DFT results

gas-phase dissociation GeMe2F⁺ → GeMeF + CH3⁺
functional: ωB97M-V//ωB97X-D3(BJ)
remark: not checked against measurements
fragmentation energy at 0 K: 4.33 eV

WOF adspecies on the Si termination of tetragonal WSi<sub>2</sub>(112)
functional: rev-vdW-DF2
remark: this method missed its lab check on binding energies
Gibbs free energy change on adsorption (harmonic) at 200 °C and 10 Pa: -4.45 eV
Gibbs free energy change on adsorption (harmonic) at 300 °C and 10 Pa: -4.15 eV
Gibbs free energy change on adsorption (harmonic) at 400 °C and 10 Pa: -3.86 eV

second transition state for hydrolysis of the Si–Ge bond in the SiGe cluster model SiH(GeH<sub>3</sub>)<sub>2</sub>-GeH<sub>3</sub> in water, 3 further explicit waters, in pure water, associative path; at this point: Si-Ge breaks
functional: B3LYP-D4/C-PCM
r(Si–Ge_leaving): 3.207 Å
absolute value of the imaginary frequency: 55 cm-1

H interstitial in amorphous In-Ga-Zn-O (In:Ga:Zn = 1:3:2), q = +1, hydroxyl with O–Ga = 1.93 Å and O–In = 2.29 Å, next O at 1.71 Å from H
functional: DFT (r2SCAN)
remark: a learned potential made the glass; this method's wavenumbers just missed their lab check
harmonic ν(O-H): 3116 cm-1
length of the O–H bond: 0.998 Å
q<sub>Bader</sub>(H): 0.63 e

reaction Ru(dmbd)(CO)3(g) + H2(g) → Ru(s) + 3 C2H4(g) + 3 CO(g), dmbd: 2,3-dimethylbutadiene
functional: ωB97M-V with measured sublimation enthalpies
remark: this method missed its lab check
reaction enthalpy ΔH at T = 298 K: 2.51 eV

Si4O5N2 on Si(001), Si dangling bond (backed by three Si, a centre of the Pb family) with P in place of the Si near the interface, 0.9 Å into the Si from interface 1
functional: HISS
remark: one site in one model; not checked against measurements
passivation reaction energy (negative if exothermic) exchanging atoms with black P and Si (Fermi level at mid-gap of Si): -1.45 eV

model native oxide of W: a-WO<sub>3</sub>, 4.1 OH nm⁻², tetrakis(tert-butoxo)hafnium adsorbed, supercell area of 1.46 nm²
functional: r2SCAN+rVV10
remark: one patch of a glass that a learned potential made
closest O···H contact, O of the molecule to H of the surface: 1.60 Å
maximum Hf-O bond elongation upon adsorption: 5 %
net Bader charge of the adsorbed molecule: 0.11 e

TiAlN2 (I41/amd), H trapped at a vacancy of N
functional: DFT (r2SCAN)
remark: not checked against measurements
log₁₀ c<sub>v</sub> for 50% H trapping at 100 °C (c<sub>v</sub> in vacancies per host atom): -35.8
log₁₀ c<sub>v</sub> for 50% H trapping at 400 °C (c<sub>v</sub> in vacancies per host atom): -19.9
log₁₀ c<sub>v</sub> for 50% H trapping at 800 °C (c<sub>v</sub> in vacancies per host atom): -12.6